Computed values

## AuAgF6 [P312, trigonal]
HSE06 hybrid DFT results
calculated max. energy gap near EF: 2.541 eV
calculated HOMO-LUMO energy gap ΔEHL: 2.541 eV

## Y3RhGa3Sn2 [P-62m, hexagonal], (10-10) surface, 18.6 Å thin film
HSE06 hybrid DFT results
calculated bandgap energy: 0.00 eV

## Pt2PdNi4 [R3m, rhombohedral], (11-20) surface, 4.0 Å thin film
r²SCAN+rVV10 results
electronic density of states near the Fermi level (within about 0.2 eV): 0.804 states/eV per atom
spin polarization P close to the Fermi level: -58.65 %
largest local spin magnetic moment μ_spin: 1.220 μ_B

## Sr2Pd2Bi3 [C2/m, monoclinic], (100) surface, 15.9 Å thin film
r2SCAN meta-GGA results
surface energy per unit area: 0.40 J m⁻²

## Y2NiGe [P21/m], (010) surface, 8.2 Å film
DFT-LDA results
E_vac − EF: 3.48 eV

## MgPd2Cu [P4/mmm, tetragonal], neutral interstitial B atom, 32-atom cell, chemical potentials of the pure elements
HSE06 hybrid DFT results
remark: doubtful: it includes the strain energy of another functional's geometry
defect formation energy: 0.45 eV

## WSi2C3 [P3m1], Sn substituting for C (next to 1 Si and 3 W), 16.7% Sn
r2SCAN meta-GGA results
electronic density of states near the Fermi level (within about 0.4 eV): 0.321 states/eV per atom

## Y4ZnC2Bi [P-6m2, hexagonal], (11-20) surface, 9.1 Å thin film
DFT-LDA results
E_vac − EF: 2.68 eV

## cesium dibromoiodide [R-3m, rhombohedral], (11-20) surface, 9.6 Å thin film
vdW-DF3-opt1 results
electron affinity: 4.27 eV

## CaZn3Al [I4mm, tetragonal], In substituting for Zn (4-fold site), on 1 of 15 sublattice sites
r2SCAN meta-GGA results
ΔE_sub: -0.14 eV

## Pb7Se4Te3 [Immm, orthorhombic], neutral native Te interstitial, 28-atom supercell
r2SCAN meta-GGA results
remark: doubtful: the cell, or its vacuum, may be too small for this result
maximum atomic displacement in the host lattice: 0.725 Å

## CrBr2 [P42/mnm], (001) surface, 3.7 Å film
HISS results
largest local spin magnetic moment μ_spin: 3.584 μ_B

## W3PN2 [R32]
HSE06 hybrid DFT results
calculated bandgap energy: 0.00 eV

## Ta2WGe6 [C222, orthorhombic], (001) surface, 13.4 Å thin film
r2SCAN meta-GGA results
surface energy per unit area: 1.62 J m⁻²

## Ta2VO6 [P42/mnm, tetragonal], S substituting for O (site 2 of 2), on 1 of 24 sublattice sites
PBEsol+DMFT results
remark: not the ground state
largest local d moment surviving at long times in the paramagnet: 2.927 μ_B
largest instantaneous d-shell magnetic moment: 3.013 μ_B

## ZrCoC [P-62m, hexagonal], (10-10) surface, 20.6 Å thin film
r2SCAN meta-GGA results
average distance from each atom to its closest neighbor: 2.261 Å
separation of the film's two opposite outermost atomic planes: 19.95 Å
min. internuclear distance: 2.086 Å

## RuIr2Co [I-4m2, tetragonal], Pt substituting for Ru, 20% Pt doping
DFT (PBEsol) results
electronic density of states near the Fermi level (within about 0.4 eV): 1.233 states/eV per atom

## Ni3AuInBi [P3m1, trigonal], Pb substituting for In, on 1 of 6 sublattice sites
r2SCAN meta-GGA results
a: 4.459 Å
c: 5.470 Å
average of the 11 shortest interatomic distances from the doping site: 2.833 Å
change in cell volume per atom: 0.834 %

## Pd2Pt2SiGe [Imma, orthorhombic]
MACE-MPA-0 (machine-learned potential) results
volume per atom: 15.8 Å^3/atom

## TiV3Ru8Ni4 [I4/mmm, tetragonal]
r²SCAN+rVV10 results
volume per atom: 12.6 Å^3/atom

## Ag5Cu4 [I4/mmm, tetragonal], Ni substituting for Cu (8-fold site), 12.5% Ni doping
vdW-DF-cx results
electronic density of states near the Fermi level (within about 0.4 eV): 0.334 states/eV per atom

## Au3CuIn [P21/c], (001) surface, 12.5 Å film
r2SCAN meta-GGA results
average distance from each atom to its closest neighbor: 2.667 Å
separation of the film's two opposite outermost atomic planes: 11.44 Å
min. internuclear distance: 2.580 Å

## Nb2RuCo3 [R-3m, rhombohedral]
DFT (PBEsol) results
calculated bandgap energy: 0.00 eV

## MoNi9Al2 [P4/mmm, tetragonal], Zn substituting for Ni (site 3 of 4), on 1 of 36 sublattice sites
r2SCAN meta-GGA results
ΔE_sub: 0.17 eV